Simulation summary

According to DFT (PBEsol), In4AlGaN6 (space group Pm) (+2% [100] uniaxial strain, lateral dimensions fixed) has a ΔE vs. the undeformed cell of 4.438 meV per atom and a uniaxial tensile stress (negative in compression) of 5.089 GPa. At the BEEF-vdW level, wurtzite InAs ((0001) plane strained biaxially by -1.5%) shows a ΔE vs. the undeformed cell of 4.414 meV per atom and a half-trace of the in-plane stress tensor (compression negative) of -1.595 GPa. At the PET-OMAD-S (machine-learned potential) level, Cu2CdSnS2Se2 (space group C2) ((001) plane strained biaxially by +1.5%) shows a ΔE vs. the undeformed cell of 2.499 meV per atom and a half-trace of the in-plane stress tensor (compression negative) of 1.174 GPa. According to MACE-MPA-0 (machine-learned potential), Ca4PCl5 (space group C2/m) (-2% uniaxial strain along [100]) has a ΔE vs. the undeformed cell of 2.146 meV per atom and a uniaxial tensile stress (negative in compression) of -1.225 GPa. According to rSCAN, Ba2AuSb (space group Fm-3m) ((001) plane strained biaxially by +3%) has a ΔE vs. the undeformed cell of 14.76 meV per atom and a half-trace of the in-plane stress tensor (compression negative) of 2.164 GPa. According to DFT (LDA), β-Si3N4 ((0001) plane strained biaxially by +1%) has a ΔE vs. the undeformed cell of 3.589 meV per atom and a half-trace of the in-plane stress tensor (compression negative) of 5.555 GPa. According to DFT (r2SCAN), Cs2BaCd2Se4 (space group C2/m) (+2.4% strain applied along the [100] axis) has a ΔE vs. the undeformed cell of 2.473 meV per atom and a uniaxial tensile stress (negative in compression) of 0.902 GPa. At the SCAN+rVV10 level, LaTaO4 (space group I41/a) (+3.6% biaxial strain in the (001) plane, other dimensions held) shows a ΔE vs. the undeformed cell of 31.42 meV per atom and a half-trace of the in-plane stress tensor (compression negative) of 9.405 GPa.